beta-HfB2O5 (element: Hf) was studied in r2SCAN, where its average Hf 4f7/2 screening shift equals 2.04 eV.